DFT results

LiO$_{4}$I in I4$_{1}$/a
functional: PBE+D3(BJ)
CBM effective mass: 0.47 m0

AlTaO$_{4}$ in C2/m, (100) surface, thickness t = 11.6 Å
functional: HSE06@PBE
theoretical energy gap: 5.9 eV

AsP$_{3}$Nb$_{4}$O$_{16}$ in P1
functional: DFT-PBEsol
mean interatomic distance between phosphorus and its 3 nearest neighbouring atoms: 1.704 Å

SiGe$_{5}$N$_{8}$ in Pm
functional: HSEsol
theoretical widest gap in the density of states around E$_{F}$: 4.071 eV
theoretical occupied-unoccupied gap: 4.071 eV

SnSSe in I41md, Bi substituting for Sn, 1 in 8
functional: DFT (LDA)
ΔE$_{sub}$: 1.0 eV

FeCoNi, (001) slab, approximately 12 Å thick, indexed in the unit cell of the ordered structure
functional: revPBE
net magnetization: 1.7 μB per atom

MgCu$_{2}$O$_{3}$ in Pmmn, (100) surface, thickness t = 8.1 Å
functional: revPBE+D3(BJ)
IP: 4.4 eV

InAlP$_{2}$ in P3m1, neutral In self-interstitial ($\mathrm{In_{i}}$), simulation box of 36 atoms
functional: DFT-PBEsol
theoretical widest gap in the density of states around E$_{F}$: 0.859 eV
theoretical occupied-unoccupied gap: 0.000 eV
measured: Al0.5In0.5P (alloy, F-43m): smallest direct gap 2.61 eV (film, 6e+17 carriers per cm³, p-type cladding layer in laser structure, photoreflectance)